Calculated properties

According to PBE, Zn$_6$S$_3$Te$_2$Se (#157) has an elastic constant C13 of 30.61 GPa, an elastic constant C33 of 112.2 GPa, an elastic constant C44 of 22.32 GPa, a Poisson's ratio (Hill average) of 0.292, a longitudinal speed of sound in a polycrystal of 4.344 km/s and a transverse speed of sound in a polycrystal of 2.354 km/s.
At the rVV10 level, SbVS$_4$ (#187) shows an elastic constant C13 of 16.62 GPa, an elastic constant C33 of 41.63 GPa, an elastic constant C44 of 2.75 GPa and a largest spin moment on one atom of 0.868 μB.
According to PBE, Pb$_2$MgSSe$_2$ (#164) has an elastic constant C13 of 38.84 GPa, an elastic constant C33 of 86.09 GPa, an elastic constant C44 of 35.94 GPa, a Poisson's ratio (Hill average) of 0.279, a longitudinal speed of sound in a polycrystal of 3.667 km/s and a transverse speed of sound in a polycrystal of 2.030 km/s.
According to r2SCAN+rVV10, L10 AlTi has an elastic constant C13 of 89.02 GPa, an elastic constant C33 of 186.9 GPa and an elastic constant C44 of 126.9 GPa.
According to PBE+D3(BJ), Al$_2$GaPAs$_2$ (#119) has an elastic constant C13 of 57.81 GPa, an elastic constant C33 of 113.2 GPa, an elastic constant C44 of 55.46 GPa, a Poisson's ratio (Hill average) of 0.266, a Vickers hardness (empirical estimate) of 6.470 GPa and a longitudinal speed of sound in a polycrystal of 5.927 km/s.
At the PBEsol level, Al$_2$PAs (#160) shows an elastic constant C13 of 42.17 GPa, an elastic constant C33 of 153.4 GPa and an elastic constant C44 of 37.41 GPa.
According to r2SCAN, NaMgBi (P4/nmm) has an elastic constant C13 of 13.59 GPa, an elastic constant C33 of 48.28 GPa, an elastic constant C44 of 12.58 GPa, a Poisson's ratio (Hill average) of 0.252, a longitudinal speed of sound in a polycrystal of 3.102 km/s and a transverse speed of sound in a polycrystal of 1.786 km/s.
At the optB88-vdW level, ReSSe (#160) shows an elastic constant C13 of 31.56 GPa, an elastic constant C33 of 53.55 GPa, an elastic constant C44 of 13.61 GPa and a Poisson's ratio (Hill average) of 0.302.
At the PBE level, ZnBaPF (#129) shows an elastic constant C13 of 35.54 GPa, an elastic constant C33 of 80.20 GPa, an elastic constant C44 of 31.05 GPa, a Poisson's ratio (Hill average) of 0.265, a longitudinal speed of sound in a polycrystal of 4.310 km/s and a transverse speed of sound in a polycrystal of 2.436 km/s.
At the LDA level, CdPbS$_2$ (#123) shows an elastic constant C13 of 28.39 GPa, an elastic constant C33 of 164.8 GPa and an elastic constant C44 of 22.34 GPa.
According to PBE, GaAuSe$_2$ (#160) has an elastic constant C13 of 25.01 GPa, an elastic constant C33 of 61.11 GPa, an elastic constant C44 of 8.66 GPa, a Poisson's ratio (Hill average) of 0.408, a longitudinal speed of sound in a polycrystal of 3.055 km/s and a transverse speed of sound in a polycrystal of 1.203 km/s.
At the PBE level, Li3SbTe3S (R3m) shows an elastic constant C13 of 4.39 GPa, an elastic constant C33 of 10.11 GPa and an elastic constant C44 of 5.29 GPa.